Calculated properties

crystal & space group & theory & remark & energy of mixing from LaAg2In and LaAg2Mg in the Fm-3m structure [meV/atom] \\
\hline
La4Ag8MgIn3 & Pm-3m & PBE & doubtful: the cell and its end members may not have kept one structure & 2.312 \\